HSE06 (partly with r2SCAN force constants) + T-matrix and Boltzmann transport predicts that substitutional Na on the Ga site in AsGa (defect charge -2, concentration 1e20 cm⁻³, carrier-phonon scattering not included) (remark: the same calculation in r2SCAN missed its lab check on dopants that give free carriers; the defect's scattering is probably a little low) has a lattice thermal conductivity at 300 K (free paths limited by boundaries to 20 nm) of 5.33 W/(m K), a lattice thermal conductivity at 300 K (free paths limited by boundaries to 100 nm) of 9.61 W/(m K) and a lattice thermal conductivity at 300 K (free paths limited by boundaries to 1000 nm) of 14.7 W/(m K). r2SCAN+rVV10 gives H2O adsorbed on hydroxylated β-Ga2O3(010) with 5.8 terminal OH and 5.8 bridging OH per nm² (molecular adsorbate, areal density 0.73 nm⁻²) a deformation energy of the surface of 0.40 eV, a deformation energy of the adsorbate of 0.02 eV, an interaction energy of the deformed adsorbate and surface of -1.40 eV, a nonlocal dispersion term of the adsorption energy of -0.16 eV, a zero-point energy change on adsorption of 0.14 eV and a highest harmonic wavenumber of the adsorbate of 3543 cm-1. r2SCAN+rVV10 predicts that Cl-substituted monolayer MoS2 with 8.6 S atoms per nm² replaced (lateral cell area of 1.40 nm²) (remark: a rebuilt layer, which a real surface needn't reach; from a provisional projection) has a mean Cl-Mo ICOHP (added Cl bonded to 3 Mo) of -2.24 eV and a mean Cl-Mo bond order ICOBI (added Cl bonded to 3 Mo) of 0.32. HSE06-D3(BJ)//r2SCAN+rVV10 with a CCSD(T) cluster correction predicts that the reaction N-H* + AlMe3 → N-AlMe2* + CH4 (first ligand exchange) on NH2/H-terminated Si(100)-(2×1) (one of each per dimer, all NH2 on the same side of the dimer row) (periodic cell with a 1.18 nm² cross section) (remark: r2SCAN+rVV10 missed its lab check on barriers) has an activation barrier (from the adsorbed state) of 1.30 eV, a transition-state energy (relative to the separated reactants) of -0.13 eV and a reverse barrier (from the adsorbed products) of 1.42 eV. r²SCAN gives cubic CaF2 (space group Fm-3m, No. 225) (C1 fluorite lattice, fully relaxed shear along [11-2] on the (111) plane) (remark: not checked against measurements; approximate; only a few wavevectors were tested) a true stress at the first instability (by a soft phonon) of 7.79 GPa and an engineering shear strain at the first instability of 16.3 %. PBEsol on HSE06 geometries gives Sb on Si's site in beta-Si3N4 (space group P63/m) (charge 0, spin 1/2, about Cs symmetry, nucleus: Sb with 4 N at 1.99 to 2.03 Å, part of the defect and with the most spin) (remark: this charge is never the stable one) a quadrupole coupling eQVzz/h of ¹²¹Sb of -93.0 MHz and a net spin on the atom (in its Voronoi cell) of 0.303 electrons. HSE06 predicts that substitutional B on the C site in beta-CSi (lowest formation energy configuration for each q) (remark: not checked against measurements) has a relaxation volume (charge -1, Fermi level at the valence band top) of 5.3 Å³, a relaxation volume (charge -1, Fermi level at the conduction band bottom) of 5.7 Å³, a slope of the formation energy with tensile biaxial strain in the (001) plane (charge -1, Fermi level at the valence band top) of -102 meV/% and a slope of the formation energy with tensile strain under uniaxial stress along [110] (charge -1, Fermi level at the valence band top) of -54 meV/%. transition-state theory on rev-vdW-DF2//r2SCAN+rVV10 predicts that BCl3 adsorbed on bare Ge(100), with buckled dimers (p(2×2)) (1.28 nm² cell, gas at 10 Pa) (remark: this method missed its lab check on desorption; the adsorbed molecule has a nearly broken bond) has a log10 of the equilibrium fractional coverage by the intact molecule, ignoring reactions (250 °C) of -4.8. r²SCAN predicts that V_O–H complex near the a-SiO2/a-InGaZnO4 interface (at a depth of 1.3 Å in amorphous InGaZnO4 from interface 1) (remark: one site in one model; shallow levels aren't counted; the passivant doesn't stay bonded at the defect; includes a wider rearrangement of the stack) has a stable charge across the gap of amorphous InGaZnO4 of 3 e. HSE06 on r2SCAN+rVV10 geometries predicts that w-AlN with 8.33% B on the cation sublattice, ordered as complete columns parallel to c (Al44B4N48 cell at its equilibrium lattice parameters) (remark: this method missed its lab check) has a computed band gap (counting any defect levels) of 5.75 eV. ωB97X-D3(BJ) predicts that gaseous GeH(NH2)3 (name: triaminogermane) has a zero-point energy of 2.354 eV. transition-state theory with Eckart tunneling on ωB97M-V//ωB97X-D3(BJ) predicts that the oxidative addition Rh(acac)(g) + CH3OH(g) → RhH(CH3O)(acac)(g) (acac: acetylacetonate) (remark: this method missed its lab check on rates; a ground state's spin is unsure; needs a change of spin, so may be far slower; may be far slower at low pressure) has a log10 of the rate constant in cm³ molecule⁻¹ s⁻¹ (100 °C, singlet path, high-pressure limit) of -15.7, a log10 of the rate constant in cm³ molecule⁻¹ s⁻¹ (200 °C, singlet path, high-pressure limit) of -15.6, a log10 of the rate constant in cm³ molecule⁻¹ s⁻¹ (300 °C, singlet path, high-pressure limit) of -15.5 and a log10 of the rate constant in cm³ molecule⁻¹ s⁻¹ (400 °C, singlet path, high-pressure limit) of -15.5. transition-state theory on ωB97M(2)//PBE0-D3(BJ) gives the gas-phase reaction GeH3(OtBu) → GeH2 + tBuOH (remark: not checked against measurements) a log10 of the high-pressure rate constant in s⁻¹ (200 °C) of -12.8, a log10 of the high-pressure rate constant in s⁻¹ (300 °C) of -8.2 and a log10 of the high-pressure rate constant in s⁻¹ (400 °C) of -5.0. harmonic transition-state theory on rev-vdW-DF2 gives bond scission in MoOCl4* giving MoOCl3* + Cl* on Si-terminated tetragonal MoSi2(112) after adsorption of an additional 16.9 Si atoms nm⁻² (simulation cell of 1.24 nm² in the surface plane) (remark: this method missed its lab check on clean surfaces' barriers; the surface itself rearranges; the layer rearranges into a lower form than its reference; the layer has a lower arrangement that the search missed; the saddle has no imaginary mode on a rigid slab; counts from the reactant's rearranged layer; the saddle is mainly another motion than the bond's breaking; may be too fast, as any rise to the separated fragments isn't counted) a log10 of the forward rate constant in s⁻¹ (200 °C) of 9.4, a log10 of the forward rate constant in s⁻¹ (300 °C) of 10.0 and a log10 of the forward rate constant in s⁻¹ (400 °C) of 10.4. r2SCAN+rVV10 with HSE06 band edges gives a W interstitial defect in InP (remark: a lower state may be missing) a zero phonon line (hole capture at charge +1) of 0.86 eV, a relaxation energy (hole capture at charge +1) of 0.46 eV, a mean phonon energy (hole capture at charge +1) of 18 meV, a lower bound on the Huang Rhys factor (hole capture at charge +1) of 25.6, a classical barrier to nonradiative capture (hole capture at charge +1) of 0.09 eV and an emission width at 300 K (hole capture at charge +1) of 0.37 eV. r²SCAN gives interstitial O in amorphous In-Ga-Zn oxide (In:Ga:Zn = 10:1:1) (at a site where it rests at charge 0 as a peroxide ion, with O bonded to In at 2.12 Å, Ga at 2.15 Å, and O bonded to In at 2.17 Å, In at 2.18 Å) (remark: a learned potential made the glass; not checked against measurements, and a related check on crystals missed; the RPA puts such levels lower in energy; one site in one model) a transition level below conduction band (0/-2) of 0.54 eV.